DFT results

[rev-vdW-DF2] monoclinic Ge3 Pb1 Se4 in Pm, No. 6 (remark: doubtful): electron band mass = 0.23 m₀
[DFT (LDA)] tetragonal O3 Sb1 Sc1 in P4mm, No. 99: electron band mass = 0.31 m₀
[DFT (r2SCAN)] SnSiO4 in P21: electron band mass = 0.57 m₀
[r²SCAN+rVV10] orthorhombic As1 O4 P1 in Pnma, No. 62, -1.6% isotropic strain within the (001) plane: electron band mass = 1.18 m₀
[DFT-PBEsol] pyrochlore Yb2Ti2O7: electron band mass = 0.99 m₀
[DFT (LDA)] ordered MoS0.5Se1.5, nanosheet, strained -0.8% along both in-plane axes (remark: doubtful): electron band mass = 0.64 m₀
[DFT (r2SCAN)] trigonal C2 Si1 Ti1 in P3m1, No. 156 (remark: doubtful): electron band mass = 0.93 m₀
[DFT (LDA)] beta-SnS, +1.2% strain applied along the [001] axis: electron band mass = 0.20 m₀; vs measured: unstrained SnS (Pnma): electron mass = 0.45 m_e (density-of-states, approximate)
[DFT (r2SCAN)] Cd2SSe in P3m1: electron band mass = 0.12 m₀
[RPBE] rhombohedral Li2 Nb1 Se6 Ta1 in R3, No. 146: electron band mass = 0.82 m₀
[DFT-PBE] Ba3HfTi2O9 in Pmm2, +2.4% biaxial strain in the (100) plane (remark: doubtful): electron band mass = 0.88 m₀
[PBE+D3(BJ)] hexagonal O2 Si1 in P6222, No. 180: electron band mass = 0.53 m₀; vs measured: O2 Si1 (amorphous): electron mass = 0.5 m_e (film, tunnelling effective mass, thermally grown thin oxide, Fowler-Nordheim tunnelling)
[DFT-PBE] tetragonal O1 Se1 Zr1 in P-4m2, No. 115 (remark: doubtful: it relaxed to a cell whose proportions differ from the given one's by over 8%): electron band mass = 0.60 m₀
[DFT-PBE] trigonal Al5 B1 N8 Y2 in P3m1, No. 156, under 6 GPa pressure: electron band mass = 0.37 m₀
[DFT-PBEsol] orthorhombic Ag1 Cu1 O1 in Cmme, No. 67 (remark: doubtful: the gap is so narrow that the bands may be inverted): electron band mass = 0.73 m₀
[DFT (r2SCAN)] monoclinic Ge1 O3 S1 in P21/m, No. 11: electron band mass = 0.89 m₀
[DFT (r2SCAN)] Zn2As2O7 in C2/m, +2% biaxial strain in the (010) plane, other dimensions held: electron band mass = 0.30 m₀
[DFT (LDA)] HfNF in F-43m: electron band mass = 1.04 m₀
[DFT (r2SCAN)] orthorhombic O4 Sc1 Ta1 in Cmc21, No. 36, under 15 GPa pressure: electron band mass = 1.72 m₀
[revPBE] monoclinic Nb1 O4 Y1 in P21/c, No. 14, +1.2% strain applied along the [001] axis (remark: doubtful: the differences between the cells may be largely numerical noise or rounding): electron band mass = 0.70 m₀
[DFT-PBEsol] orthorhombic ordered Hf0.25Ti0.75O2 in Cmmm, No. 65, +3% biaxial strain parallel to (100), zero out-of-plane strain: electron band mass = 1.08 m₀
[DFT-PBEsol] trigonal ordered Ga0.5Al0.5N in P3m1, No. 156, -1.6% isotropic strain within the (0001) plane: electron band mass = 0.26 m₀
[DFT-PBEsol] trigonal Hf3 N8 Si3 in P31c, No. 159, lattice parameters set to Ge3Si3N8 values: electron band mass = 1.15 m₀
[DFT-PBE] monoclinic O1 S3 Zn4 in Cm, No. 8, +2.4% isotropic strain within the (010) plane: electron band mass = 0.16 m₀